Simulation summary

formula & symmetry & case & theory & remark & result \\
\hline
SnGe7C2 & I-4m2 & +2% biaxial strain in the (100) plane, other dimensions held & DFT-HSE06 & doubtful & density of states N(E) averaged over approximately EF ± 0.2 eV 0.143 states/eV per atom \\
BiCs₂OF₅ & No. 107 & - & DFT-r2SCAN & - & calculated direct band gap 2.413 eV \\
InMgTlI₂Br₄ & No. 5 & - & PET-OMAD-S+D3(BJ) (machine-learned potential) & - & modulus of rigidity (Hill average) 6.63 GPa; Young's modulus (Voigt–Reuss–Hill average) 18.09 GPa; ν_VRH 0.364; longitudinal sound speed in the polycrystalline material 2.449 km/s; vt (polycrystal) 1.133 km/s; Debye temperature (elastic) 118.8 K \\
AgY₂Ge & No. 38 & - & DFT-HSE06 & - & vt (polycrystal) 2.716 km/s; Debye temperature (elastic) 309.8 K \\